{"compound": "formation of CH₃CH(CH₃)O* and H* from CH₃CH(CH₃)OH* on the Rh(111) slab with Cp preadsorbed at a surface density of 1.9 nm⁻²", "system": "1.57 nm² cell", "method": "harmonic transition-state theory on rev-vdW-DF2", "remark": "this method missed its lab check on clean surfaces' barriers; any barrier to entering the layer is left out; may be too fast, as any rise to the separated fragments isn't counted", "log10 of the reaction probability per collision from the gas (300 °C, if the layer doesn't block it)": -1.5}
{"compound": "initially bare tetragonal SrTiO3(001), TiO2-ended, after adsorbing 2.5 HF per nm²", "system": "1.21 nm² cell", "method": "r²SCAN+rVV10", "remark": "a rebuilt layer, which a real surface needn't reach; from a provisional projection", "mean ICOHP of the intact back bonds to O before the modification (surface Sr bonded to 1 F of the added atoms) [eV]": -0.58, "mean ICOHP of the intact back bonds to O after the modification (surface Sr bonded to 1 F of the added atoms) [eV]": -0.54}
{"compound": "monoclinic hafnium oxide", "space_group": "P2₁/c, #14", "system": "F–Zr complex (F_O–Zr_Hf), in its lowest form at each charge", "method": "DD-r²SCAN", "remark": "not checked against measurements", "relaxation volume (charge -1, Fermi level at the valence band top) [Å³]": 6.5, "relaxation volume (charge -1, Fermi level at the conduction band bottom) [Å³]": 5.3, "slope of the formation energy with tensile biaxial strain in the (001) plane (charge -1, Fermi level at the valence band top) [meV/%]": -107, "slope of the formation energy with tensile strain under uniaxial stress along [100] (charge -1, Fermi level at the valence band top) [meV/%]": -104}
{"compound": "amorphous Si₂N₂O surface bearing 1.7 NH₂ groups, 3.4 OH groups and 3.4 NH groups per square nanometer", "system": "etch step (*NH)2(*O)Si(OH) + HF(g) → (*NH)2SiF(OH) + *OH (HF breaking the Si-O back bond), at the Si that starts bonded to O at 1.62, O at 1.66, N at 1.70 and N at 1.73 Å, whose 1.66 Å bond breaks, 1.18 nm² cell", "method": "RPBE//r²SCAN+rVV10", "remark": "r2SCAN+rVV10 missed its lab check on barriers; a higher saddle may lie on the way; its edge-sharing tetrahedra may be unusually reactive; one patch of a glass that a learned potential made; one site of one small amorphous model; the product has a lower form; the surface is metastable, as it has a lower form", "reverse barrier [eV]": 1.63}
{"compound": "gallium nitride", "system": "Fe–Sn complex (Fe_Ga–Sn_Ga), charge +1, spin 5/2, about Cs symmetry, nucleus: Ga with 4 N at 1.95 Å, 3.18 Å from the atom with the most spin", "method": "r²SCAN on HSE06 geometries", "quadrupole coupling eQVzz/h of ⁶⁹Ga [MHz]": 2.27, "net spin on the atom (in its Voronoi cell) [electrons]": 0.011}
{"compound": "luzonite Ga₃AlAs₄", "system": "substitutional Au on the Al site (Au_Al), an ordered alloy", "method": "r²SCAN with HSE06 band edges", "lowest stable charge [e]": -2}
{"compound": "Zn diffusion along the (10-13)[1-210] symmetric tilt grain boundary in hcp Ru", "method": "RPBE", "remark": "the same calculation in r2SCAN missed its lab check", "segregation energy from its most stable site in bulk Ru (negative if bound) [eV]": -0.60}
{"compound": "heavily oxygen-doped BP (F-43m, 2.7×10²¹ dopant atoms/cm³ on 6.25% of the phosphorus sites)", "system": "periodic array of neutral dopants, at the undoped r2SCAN lattice, site symmetry 3m, no spin-orbit coupling", "method": "HSE06 on r²SCAN geometries", "remark": "not checked against measurements", "shift on doping of the lowest level into which the conduction band edge splits (minority spin) [eV]": -0.135, "spectral weight of the lowest level into which the conduction band edge splits (minority spin) [%]": 58, "shift on doping of the second-lowest level into which the conduction band edge splits (minority spin) [eV]": 0.591, "spectral weight of the second-lowest level into which the conduction band edge splits (minority spin) [%]": 35}
{"compound": "reaction Al(N(CH3)2)(dmap)* → Al(dmap)* + N(CH3)2* on Al/Cu-terminated θ-CuAl2(101)", "system": "dmap: 1-dimethylamino-2-propoxide", "method": "optB88-vdW//rev-vdW-DF2", "remark": "the same calculation in rev-vdW-DF2 missed its lab check", "activation barrier from the adsorbed reactant [eV]": 0.88}
{"compound": "amorphous In-Ga-O with In:Ga = 1:2", "system": "Ga atom (bonded to 4 O; 2.56 Å from the defect) at an O vacancy (charge +2; the missing O was bonded to 3 Ga; nearest metals Ga at 2.2 Å, Ga at 2.6 Å, Ga at 2.6 Å, Ga at 3.1 Å and Ga at 3.2 Å)", "method": "DFT-r2SCAN", "remark": "not checked against measurements; a learned potential made the glass; includes a lasting rearrangement of the glass; without the cell's charged background, about 0.2 eV higher per unit of positive charge; with the core hole its sign may differ", "initial-state Ga 1s binding-energy shift (relative to its element's mean in the defect-free film) [eV]": -0.18, "initial-state Ga 1s binding-energy shift (relative to the same atom without the defect) [eV]": 0.14}
{"compound": "RuTi", "space_group": "Pm3̄m, #221", "system": "substitutional Nb on the Ti site (Nb_Ti)", "method": "DFT-r2SCAN", "remark": "not checked against measurements", "solution energy (against bulk Nb and bulk Ti) [eV]": 1.03}
{"compound": "zinc selenide", "system": "substitutional As on the Se site (As_Se), net spin 1 μB at charge 0 and 0 μB at charge -1", "method": "HISS", "remark": "such values missed their lab check", "emission width at 0 K (electron capture at charge 0) [eV]": 0.28}
{"compound": "Si–N bond cleavage by H₃PO₄ together with H₃O⁺ in the silicon nitride cluster model Si(NH₂)(OH)₂-NHSiH₃ in aqueous solution", "system": "3 further explicit waters, etchant at 1 mol/L, its parts already together, associative path", "method": "r²SCAN-D4/SMD//B3LYP-D4", "remark": "this method missed its lab check", "Gibbs energy of the reactant complex relative to the separated reactants (25 °C) [kJ/mol]": -32.5, "Gibbs energy of the first transition state relative to the separated reactants (Si-O forms, 25 °C) [kJ/mol]": -10.1, "Gibbs energy of the first intermediate relative to the separated reactants (adduct, 25 °C) [kJ/mol]": -40.4, "Gibbs energy of the second transition state relative to the separated reactants (H transfer, 25 °C) [kJ/mol]": -26.3, "Gibbs energy of the second intermediate relative to the separated reactants (adduct, 25 °C) [kJ/mol]": -53.5, "Gibbs energy of the third transition state relative to the separated reactants (Si-N breaks, 25 °C) [kJ/mol]": -39.3}
{"compound": "bare NiAl(110) surface", "system": "ordered monolayer of the amine C18H39N (R-NH2 → RNH2*, R = octadecyl), 3.46 molecules per nm², 2 per cell", "method": "optB88-vdW on rev-vdW-DF2 geometries", "remark": "not checked against measurements; noisy by about 0.05 eV", "work function of the uncoated surface [eV]": 4.90}
{"compound": "TiN(111)–orthorhombic Hf₀.₅Zr₀.₅O₂–TiN(111) sandwich structure with its oxygen content raised by 5.6 atoms/nm²", "system": "O atom (bonded to 3 Ti at 2.20 to 2.27 Å and 2 Zr at 2.30 to 2.37 Å; 3.0 Å from the defect's centre; 1.4 Å outside the electrode's outer plane that the polarization points away from) at N on O's site (1.3 Å outside the electrode's outer plane that the polarization points away from) in a stack", "method": "r²SCAN ΔSCF", "remark": "atoms' shifts narrowly missed their lab check; one small model of the interface; the oxide has a head-to-head domain wall", "core-level O 1s binding-energy shift (relative to the same atom without the defect) [eV]": -0.09}
{"compound": "zinc blende GaN with Be on 8.33% of the cation sites and Ti on 8.33% of the cation sites", "system": "stress-free, one quasi-random Ga40Be4Ti4N48 cell", "method": "r²SCAN+rVV10", "effective coordination number of N": 4.0, "mean bond length of N [Å]": 1.928}
{"compound": "rutile titanium dioxide", "system": "Al–H complex (Al_Ti–Hᵢ), charge -1, spin 1/2, about C1 symmetry, nucleus: Ti with 6 O at 1.87 to 2.05 Å, 2.89 Å from the atom with the most spin", "method": "r²SCAN on HSE06 geometries", "net spin on the atom (in its Voronoi cell) [electrons]": 0.101}
{"compound": "wurtzite AlN", "space_group": "P63mc", "system": "Mg on Al's site next to S on N's site, charge +1, spin 1/2, about Cs symmetry, nucleus: Al with 4 N at 1.87 to 1.90 Å, 1.9 Å from the atom with the most spin, mean of 2 alike", "method": "r²SCAN on HSE06 geometries", "remark": "the sign means little, as η is near 1", "quadrupole coupling eQVzz/h of ²⁷Al [MHz]": 3.65}
{"compound": "amorphous multicomponent oxide with In, Ga and Zn cations in a mole ratio of 1:4:1", "system": "O atom (bonded to 1 In and 2 Ga at 1.82 to 2.03 Å), defect-free, quenched sample 3", "method": "r²SCAN with semicore states", "remark": "such values missed their lab check; a learned potential made the glass", "quadrupole coupling C_Q of ¹⁷O [MHz]": 5.29}
{"compound": "bilayer of a-HfO₂ on top of a-In₃GaZn₂O₈", "system": "added O atom (bonded to 1 O at 1.45 Å, 1 Zn at 2.12 Å and 1 Hf at 2.21 Å; 1.0 Å into the amorphous HfO2 from the interface) at interstitial O (charge 0; 1.0 Å into the amorphous HfO2 from the interface) in a stack", "method": "HSE06 ΔSCF", "remark": "atoms' shifts narrowly missed their lab check; one small model of the interface", "core-level O 1s binding-energy shift (relative to the mean line inside the amorphous HfO2 without the defect) [eV]": 1.76}
{"compound": "germanium", "system": "B–S complex (B_Ge–S_Ge), net spin 0 μB at charge +1 and 1 μB at charge 0", "method": "DD-r²SCAN", "remark": "such values missed their lab check", "vertical emission energy if radiative (electron capture at charge +1) [eV]": 0.32, "vertical photoionization energy (electron release from charge 0) [eV]": 0.66, "vertical photoionization energy (hole release from charge +1) [eV]": 0.38}
{"compound": "normal Al-O bond in the near-interface region of Al₂O₃ on As-terminated In₀.₅Ga₀.₅As(001)", "system": "1.0 Å into the amorphous Al2O3 from interface 1, the upper As-terminated (001) face of In0.5Ga0.5As against Al2O3, total charge 0, reaction: Al-O + HCl → Al-Cl + H-O", "method": "DFT-r2SCAN", "remark": "one path at one site in one model; the bonds that change differ from those named; an end point may not be fully relaxed; more than one step, with one saddle converged; not checked against measurements", "reverse barrier [eV]": 1.93}
{"compound": "Be-doped GaSb (F-43m, 2.7×10²⁰ cm⁻³, 1.56% of Ga sites substituted)", "system": "periodic array of neutral dopants, at the undoped r2SCAN+rVV10 lattice, no spin-orbit coupling", "method": "LAK on r²SCAN geometries", "remark": "not checked against measurements", "band velocity relative to the undoped band's (corrected for the array's band folding, at the Fermi surface)": 0.99, "spectral weight kept by the unfolded band (at the Fermi surface) [%]": 99, "share of the band on Be (at the Fermi surface) [%]": 0.4, "share of the band on the replaced atom before doping (at the Fermi surface) [%]": 0.4}
{"compound": "low-cristobalite SiO₂(101) (single-silanol coverage: 4.9 nm⁻²)", "system": "band of the O-H stretch of OH bonded to In (2 modes per cell) at the reacting site before the step In-O-H* + HfCl4 → In-O-HfCl3* + HCl (earlier: InMe3 binds at O-H and loses Me as CH4, then H2O replaces the grafted group's Me with OH, releasing CH4 (twice)), 1.6 nm² cell", "method": "DFT-PBEsol", "remark": "not checked against measurements; rough, from few k-points", "infrared intensity (per cell, summed over both in-plane directions) [km/mol]": 110}
{"compound": "rhombohedral LaAlO3", "space_group": "R-3c", "system": "Mg on Al's site next to N on O's site, in its lowest form at each charge", "method": "DD-r²SCAN", "remark": "rough, as the host's stress is far from linear; not checked against measurements", "relaxation volume (charge +3, Fermi level at the valence band top) [Å³]": 18.2, "relaxation volume (charge +3, Fermi level at the conduction band bottom) [Å³]": 14.2}
{"compound": "*CH₃CH₂I → *C₂H₅ + *I on CH₂CHCH₂*-precovered Ir(111), 2.9 CH₂CHCH₂* nm⁻²", "system": "1.03 nm² cell", "method": "r²SCAN+rVV10//rev-vdW-DF2", "remark": "the same calculation in rev-vdW-DF2 missed its lab check on clean surfaces' barriers; the program warned about an electronic state; the layer rearranges into a higher form than its reference, and a lower one may exist; any barrier to entering the layer is left out", "energy of the transition state relative to the gas-phase reactant [eV]": -0.54}
{"compound": "Y-doped InAs (F-43m, 2.8×10²⁰ cm⁻³, 1.56% of In sites substituted)", "system": "periodic array of neutral dopants, at the undoped r2SCAN+rVV10 lattice, no spin-orbit coupling", "method": "TASK on r²SCAN geometries", "remark": "not checked against measurements", "number of free carriers per dopant in the host's bands": 0.00}
{"compound": "H interstitial defect in the vicinity of the monoclinic ZrO₂(001)/a-SiO₂ interface", "system": "0.7 Å into the amorphous SiO2 from interface 1, bonded to 1 O at charge +1, bonded to 1 Si at charge -1", "method": "DFT-HSE06", "remark": "one site in one model; one charge is only metastable; its depth differs with its charge; this method missed its lab check", "transition level above valence band of monoclinic ZrO2 (+1/0) [eV]": 6.39, "transition level below conduction band of monoclinic ZrO2 (+1/0) [eV]": -1.18, "transition level above valence band of amorphous SiO2 (+1/0) [eV]": 6.93, "transition level below conduction band of amorphous SiO2 (+1/0) [eV]": 0.54}
{"compound": "TiI₄ on Al-terminated Al₃Ti(110) with 6.4 I atoms per nm² preadsorbed", "system": "1.4 nm² cell", "method": "rev-vdW-DF2", "remark": "this method missed its lab check on clean surfaces; the layer has a lower arrangement that the search missed", "adsorption energy (negative if bound) [eV]": -0.60}
{"compound": "S-for-N substitution at a threefold N bonded to two Al and one Ga, close to the interface between SiO₂ and the polar faces of Al₀.₂₅Ga₀.₇₅N", "system": "1.0 Å into the Al0.25Ga0.75N from interface 2, the N face, (000-1), of Al0.25Ga0.75N against SiO2", "method": "DFT-HSE06", "remark": "one site in one model; the defect moves or rebonds away from this site; this method missed its lab check", "transition level above valence band of Al0.25Ga0.75N (+2/+1) [eV]": 0.00}
{"compound": "planar-constrained hexagonal h-GaN with 8.33% of the cations replaced by Zn and 8.33% by Ti", "system": "clamped to the wurtzite phase's (0001) plane at +2% biaxial strain, one quasi-random Ga40Zn4Ti4N48 cell", "method": "DFT-r2SCAN", "remark": "not checked against measurements", "energy relative to the wurtzite film [meV per formula unit]": 374.1}
{"compound": "(0001) face of β-Si₃N₄ bearing 6.0 NH₂ and 6.0 NH per 100 Å²", "system": "reaction N-H* + TiCp(NMe2)3 → N-Ti(C5H5)(NMe2)2* + HNMe2 (first ligand exchange), 1.50 nm² cell", "method": "HSE06-D3(BJ)//r²SCAN+rVV10", "computed gap of the thin slab with its surface states (before the step) [eV]": 4.14, "highest occupied level of the slab (before the step, relative to vacuum) [eV]": -4.86, "lowest unoccupied level of the slab (before the step, relative to vacuum) [eV]": -0.73, "computed gap of the thin slab with its surface states (at the transition state) [eV]": 3.15, "computed gap of the thin slab with its surface states (after the step, with any gaseous product gone) [eV]": 3.66, "highest occupied level of the slab (after the step, with any gaseous product gone, relative to vacuum) [eV]": -4.94}